Relaxed structures from a DFT study of Ti on Si's site in a stack of amorphous HfO2 and amorphous SiO2 between TiN(001) electrodes with 1.7 more O per nm²

They can include metastable forms and reference structures, such as a clean host or a free molecule. Learned potentials proposed many of the starting structures, and made any amorphous part.

A periodic cell (Hf35N65O122Si23Ti66), relaxed in r2SCAN:
311
Lattice="10.79 0 0 0 10.79 0 -0.2897 2.055 31.5144" pbc="T T T"
N 6.368 0.307 0.044
N 10.541 1.151 0.001
N 1.4 3.611 0.009
N 5.521 4.431 0.018
N 0.553 7.737 0.012
N 2.215 10.25 0.048
Ti 4.279 10.674 0.037
N 3.906 1.964 0.052
N 8.044 2.749 0.11
Ti 3.471 4.028 0.146
N 9.687 5.287 0.077
Ti 0.989 5.701 0.141
Ti 5.103 6.496 0.127
N 7.181 6.883 0.069
Ti 2.629 8.154 0.134
N 8.863 9.424 0.051
Ti 5.949 2.344 0.166
Ti 6.396 0.278 2.142
N 8.458 0.699 2.108
Ti 10.53 1.112 2.095
N 1.794 1.531 2.092
Ti 3.847 1.915 2.134
N 5.962 2.354 2.13
Ti 8.09 2.761 2.123
N 10.111 3.188 2.095
Ti 1.354 3.555 2.14
N 3.461 4.017 2.122
N 7.617 4.837 2.106
Ti 9.652 5.26 2.129
N 0.964 5.68 2.111
Ti 3.042 6.095 2.123
N 5.129 6.515 2.109
Ti 7.233 6.93 2.117
N 9.271 7.344 2.096
Ti 0.507 7.785 2.138
N 2.621 8.18 2.109
Ti 4.726 8.612 2.127
N 6.797 8.998 2.099
Ti 8.862 9.422 2.112
N 0.139 9.84 2.082
Ti 2.194 10.287 2.111
N 4.294 10.661 2.117
Ti 5.582 4.44 2.161
N 6.378 0.277 4.244
N 10.522 1.117 4.24
Ti 5.957 2.344 4.22
N 1.38 3.599 4.235
Ti 3.454 4.018 4.226
N 5.543 4.431 4.239
N 9.684 5.263 4.232
Ti 0.981 5.688 4.211
N 3.048 6.097 4.247
Ti 5.116 6.512 4.212
N 7.206 6.919 4.242
N 0.557 7.763 4.227
Ti 2.632 8.172 4.222
N 4.719 8.586 4.233
Ti 6.801 9.004 4.212
N 8.865 9.414 4.225
Ti 8.447 0.701 4.301
Ti 1.806 1.527 4.295
N 3.87 1.942 4.259
N 8.033 2.768 4.251
Ti 10.098 3.179 4.282
Ti 7.62 4.84 4.271
Ti 9.275 7.337 4.273
Ti 0.143 9.839 4.258
N 2.216 10.253 4.256
Ti 4.293 10.662 4.252
N 5.95 2.348 6.345
Ti 1.358 3.608 6.343
N 3.452 4.023 6.328
Ti 5.541 4.436 6.314
Ti 9.681 5.264 6.322
N 5.132 6.508 6.322
Ti 0.562 7.763 6.32
N 2.646 8.175 6.34
Ti 4.737 8.578 6.329
Ti 8.875 9.403 6.334
Ti 6.38 11.046 6.347
N 8.447 0.693 6.38
Ti 10.524 1.103 6.37
N 1.795 1.53 6.385
Ti 3.871 1.952 6.413
Ti 8.015 2.776 6.392
N 10.09 3.183 6.394
N 7.611 4.841 6.367
N 0.97 5.686 6.351
Ti 3.069 6.103 6.393
Ti 7.19 6.915 6.386
N 9.281 7.333 6.378
N 6.803 8.995 6.387
N 0.149 9.83 6.381
Ti 2.218 10.24 6.405
N 4.3 10.654 6.37
Ti 8.42 0.652 8.44
Ti 1.745 1.579 8.44
Ti 5.926 2.36 8.427
Ti 10.102 3.236 8.444
Ti 3.437 4.041 8.374
N 5.517 4.432 8.367
Ti 7.602 4.793 8.449
N 9.691 5.25 8.412
Ti 0.917 5.705 8.439
Ti 5.156 6.521 8.395
N 0.571 7.759 8.432
Ti 2.652 8.166 8.42
N 4.762 8.591 8.4
N 8.885 9.4 8.413
Ti 4.365 10.585 8.382
N 3.85 1.933 8.538
N 1.346 3.636 8.454
N 3.062 6.097 8.529
N 7.221 6.91 8.541
Ti 9.334 7.324 8.462
Ti 6.835 9.048 8.549
Ti 0.121 9.772 8.462
N 6.365 11.055 8.472
N 10.524 1.112 8.552
N 8.012 2.755 8.606
N 2.26 10.24 8.701
O 2.898 8.083 10.44
O 8.512 0.694 10.489
O 5.831 2.488 10.474
O 7.574 4.775 10.496
O 5.187 6.465 10.527
O 9.23 7.12 10.533
O 0.192 9.905 10.48
O 1.664 1.92 10.598
O 3.128 4.031 10.563
O 1.009 5.817 10.565
O 7.141 8.912 10.601
Hf 3.853 2.104 10.688
O 10.083 3.052 10.686
Hf 3.258 6.121 10.687
Hf 7.178 6.797 10.729
Hf 7.771 2.772 10.921
Hf 2.153 9.803 11.045
Hf 10.588 1.008 11.093
O 3.959 10.847 11.214
Hf 1.026 3.948 11.391
Hf 10.481 7.071 12.028
Hf 7.904 10.146 12.034
O 1.381 8.189 12.391
O 6.813 1.142 12.478
O 1.311 11.102 12.502
O 10.486 5.049 12.623
O 2.626 5.512 12.621
O 9.431 1.091 12.726
O 3.87 2.158 12.739
O 9.368 8.81 12.74
O 7.973 3.477 12.842
O 7.154 6.667 12.838
O 6.104 9.514 12.935
O 5.091 4.482 13.152
Hf 4.92 11.194 13.2
O 1.394 3.154 13.442
Hf 6.847 4.842 13.811
Hf 2.309 7.176 13.846
O 4.165 7.707 13.836
Hf 3.387 3.917 13.967
Hf 8.048 1.756 14.093
O 10.504 6.985 14.182
Hf 6.123 7.916 14.178
Hf 1.829 1.058 14.308
O 3.345 10.379 14.274
O 8.215 10.405 14.403
Hf 10.646 4.738 14.613
Hf 9.812 8.984 14.753
O 5.948 11.638 14.942
O 9.676 2.947 15.048
O 1.8 5.488 15.036
O 0.202 10.726 15.006
O 3.512 2.097 15.086
O 6.771 3.241 15.172
O 6.064 6.168 15.223
O 1.741 8.386 15.396
O 8.555 5.202 15.476
O 8.004 8.121 15.471
O 4.209 4.26 15.819
O 5.522 9.093 15.78
Hf 3.537 9.217 16.112
O 8.195 1.462 16.23
O 1.269 2.02 16.225
Hf 5.108 2.295 16.268
Hf 7.131 10.327 16.267
O 3.485 7.046 16.518
Hf 10.25 1.12 16.562
O -0.05 5.327 16.743
O 10.322 7.909 16.696
Hf 8.22 3.516 16.756
Hf 1.406 6.817 16.816
Hf 5.008 5.733 16.866
Hf 8.632 6.724 16.905
O 9.177 10.113 16.953
O 3.14 10.891 16.959
O 6.232 3.902 17.517
O 6.095 11.61 17.535
O 9.874 2.786 17.729
O 6.726 6.779 17.7
Hf 2.238 1.585 17.991
O 4.095 2.555 18.11
O 0.504 11.071 18.123
O 1.481 8.465 18.19
O 6.982 9.349 18.154
O 8.669 4.976 18.26
Hf 10.312 9.222 18.407
O 4.137 8.991 18.52
Hf 0.064 4.306 18.594
O 1.608 5.79 18.623
O 4.471 6.224 18.761
O 9.141 7.461 18.986
O 1.493 3.121 19.075
Hf 5.739 7.94 19.064
O 7.545 2.116 19.211
Hf 5.825 3.067 19.314
Hf 7.039 10.989 19.346
Hf 2.531 9.174 19.726
O 9.005 10.31 19.932
O 2.724 11.321 19.876
Hf 2.946 5.724 20.109
Hf 8.411 5.93 20.127
O 5.326 12.001 20.137
O 0.463 9.302 20.389
O 10.153 4.773 20.548
O 7.039 4.317 20.555
O 4.578 4.473 20.616
O 6.306 6.67 20.626
O 6.308 9.369 20.61
O 3.078 7.577 20.699
Si 3.924 11.693 20.896
Si 10.019 10.019 21.194
Si 5.878 5.226 21.276
O 1.717 5.131 21.569
O 4.141 10.237 21.622
O 3.757 2.119 21.946
O 10.55 11.328 21.938
Si 0.294 4.524 21.956
O 8.409 6.23 22.048
Si 5.69 9.804 22.037
O 0.409 2.955 22.297
O 9.328 9.044 22.29
O 6.544 11.117 22.488
O 5.742 5.17 22.866
Si 0.456 1.523 23.003
O 5.657 8.73 23.225
O 10.355 5.158 23.255
O 1.983 11.828 23.303
Si 3.376 1.816 23.524
O 6.558 2.772 23.509
Si 8.919 5.874 23.526
O 0.673 8.434 23.65
Si 9.846 8.627 23.785
Si 6.245 12.009 23.835
O 3.208 9.195 24.021
Si 6.395 4.291 24.08
O 4.646 11.782 24.117
O 7.859 4.94 24.339
O 9.136 7.277 24.297
O 10.525 12.2 24.443
O 3.183 3.079 24.498
Si 4.623 8.53 24.457
O 4.321 6.961 24.706
Si 1.794 8.88 24.739
O 9.577 9.8 24.854
O 7.134 11.447 25.019
O 5.384 4.238 25.349
O 1.277 10.214 25.471
Si -0.189 10.914 25.454
Si 3.836 3.883 25.765
O 2.031 7.681 25.807
O 2.907 5.191 25.937
O 5.133 9.102 25.881
Si 3.324 6.721 25.988
Si 7.166 11.532 26.651
O 10.294 11.357 26.942
O 7.836 2.178 26.975
O 7.917 10.178 27.127
O 5.618 11.62 27.137
O 3.753 3.202 27.216
O 4.135 7.152 27.329
Si 4.937 8.576 27.439
O 8.185 4.796 27.591
O 8.707 7.472 27.608
O 1.71 12.518 27.695
O 10.152 3.015 27.808
Si 8.552 3.25 27.971
Si 0.122 12.391 28.031
O 6.366 8.439 28.136
Si 7.946 8.861 28.096
Si 2.783 2.694 28.439
O 4.091 9.608 28.354
Si 8.533 6.105 28.526
Ti 4.944 11.212 28.762
O 1.969 3.682 29.404
O 9.79 5.623 29.448
O 3.841 12.634 29.384
O 8.077 2.912 29.474
O 8.703 9.271 29.462
O -0.103 11.826 29.503
O 7.342 6.498 29.559
O 6.445 11.013 29.587
Ti 8.143 2.785 31.29
Ti 1.567 3.626 31.28
Ti 9.864 5.283 31.274
Ti 8.953 9.361 31.271
Ti -0.151 11.869 31.343
Ti 7.28 6.864 31.362
N 2.752 8.148 31.494
N 4.387 10.629 31.484
Ti 6.503 11.081 31.498
